Simulation summary

With r2SCAN+rVV10, we obtain for BiPdTe (P213) a shear modulus of elasticity of 32 GPa and a Young's modulus of elasticity of 86 GPa.
With DFT (r2SCAN), we obtain for V3N2 (R-3c) a shear modulus of elasticity of 137 GPa and a Young's modulus of elasticity of 357 GPa.
Calculations on Ni15BeSi24 (P3m1) with DFT (r2SCAN) yield a shear modulus of elasticity of 75 GPa and a Young's modulus of elasticity of 196 GPa.
With DFT (r2SCAN), we obtain for Fe5Pd7 (C2/m) a shear modulus of elasticity of 55 GPa and a Young's modulus of elasticity of 150 GPa.
Calculations on Pb16AuZr15O48 (P1) with DFT (r2SCAN) yield a shear modulus of elasticity of 53 GPa and a Young's modulus of elasticity of 133 GPa.
Calculations on CaB4O6F2 (P-1) with DFT (r2SCAN) yield a shear modulus of elasticity of 27 GPa and a Young's modulus of elasticity of 70 GPa.
With DFT (r2SCAN), we obtain for Lu2OsIr3 (P63/mmc) a shear modulus of elasticity of 91 GPa and a Young's modulus of elasticity of 242 GPa.
Calculations on LaMnGe2 (Cmcm) with DFT (r2SCAN) yield a shear modulus of elasticity of 41 GPa and a Young's modulus of elasticity of 104 GPa.
Calculations on Pt4AlGe3 (Pm) with DFT (r2SCAN) yield a shear modulus of elasticity of 68 GPa and a Young's modulus of elasticity of 179 GPa.
Calculations on SrAlSi (P-6m2) with r2SCAN+rVV10 yield a shear modulus of elasticity of 44 GPa and a Young's modulus of elasticity of 105 GPa.
With DFT-PBEsol, we obtain for Cr3Ni12Zn (P4/mmm) a shear modulus of elasticity of 109 GPa and a Young's modulus of elasticity of 280 GPa.
Calculations on MgZn4O5 (P3m1) with r2SCAN+rVV10 yield a shear modulus of elasticity of 42 GPa and a Young's modulus of elasticity of 116 GPa.
With DFT-PBEsol, we obtain for ordered Zr0.125Ti0.875N (Fm-3m) a shear modulus of elasticity of 189 GPa and a Young's modulus of elasticity of 468 GPa.
Calculations on Er4Sb3Se (I4/mmm) with r2SCAN+rVV10 yield a shear modulus of elasticity of 48 GPa and a Young's modulus of elasticity of 118 GPa.
Calculations on Ir2Cu (P-3m1) with DFT (r2SCAN) yield a shear modulus of elasticity of 146 GPa and a Young's modulus of elasticity of 375 GPa.
With r2SCAN+rVV10, we obtain for ordered K1.5Na0.5Se (P21/m) a shear modulus of elasticity of 12 GPa and a Young's modulus of elasticity of 29 GPa.
With r2SCAN+rVV10, we obtain for BiNi2Te2 (P63/mmc) a shear modulus of elasticity of 25 GPa and a Young's modulus of elasticity of 65 GPa.
Calculations on Ba2ZnAs2 (Ibam) with r2SCAN+rVV10 yield a shear modulus of elasticity of 22 GPa and a Young's modulus of elasticity of 57 GPa.
With DFT (r2SCAN), we obtain for Sc6GeS4 (C2/m) a shear modulus of elasticity of 56 GPa and a Young's modulus of elasticity of 138 GPa.
With r2SCAN+U, we obtain for Ca8La8Co7Nb8VO48 (P1) a shear modulus of elasticity of 69 GPa and a Young's modulus of elasticity of 181 GPa.
With r2SCAN+U, we obtain for GeVO(PO4) (P-1) a shear modulus of elasticity of 46 GPa and a Young's modulus of elasticity of 101 GPa.
Calculations on Cs3PdBr5 (P4/mbm) with r2SCAN+rVV10 yield a shear modulus of elasticity of 6 GPa and a Young's modulus of elasticity of 15 GPa.
Calculations on MgMnGeO4 (Pnma) with r2SCAN+U yield a shear modulus of elasticity of 56 GPa and a Young's modulus of elasticity of 146 GPa.
Calculations on Sc2TiN3 (I4/mmm) with r2SCAN+rVV10 yield a shear modulus of elasticity of 187 GPa and a Young's modulus of elasticity of 446 GPa.
Calculations on γ-magnesium orthogermanate with r2SCAN+U yield a shear modulus of elasticity of 109 GPa and a Young's modulus of elasticity of 271 GPa. In experiments on Mg2GeO4 (Fd-3m), the shear modulus is 110 GPa (spinel, single crystal, 298 K).
With DFT (r2SCAN), we obtain for Cu7Ge (Pmmn) a shear modulus of elasticity of 50 GPa and a Young's modulus of elasticity of 136 GPa.
Calculations on TmHg (Pm-3m) with DFT (r2SCAN) yield a shear modulus of elasticity of 33 GPa and a Young's modulus of elasticity of 87 GPa.
With r2SCAN+rVV10, we obtain for MnPt2Se6 (C2/m) a shear modulus of elasticity of 20 GPa and a Young's modulus of elasticity of 52 GPa.
Calculations on Sr2BiFeS5 (Pnma) with r2SCAN+rVV10 yield a shear modulus of elasticity of 23 GPa and a Young's modulus of elasticity of 57 GPa.
With DFT (r2SCAN), we obtain for Sc7W12MoO48 (P1) a shear modulus of elasticity of 25 GPa and a Young's modulus of elasticity of 62 GPa.
With r2SCAN+rVV10, we obtain for CsNd2Ag3Te5 (Cmcm) a shear modulus of elasticity of 19 GPa and a Young's modulus of elasticity of 49 GPa.
Calculations on BaCoSi2 (Pmmn) with DFT (r2SCAN) yield a shear modulus of elasticity of 33 GPa and a Young's modulus of elasticity of 86 GPa.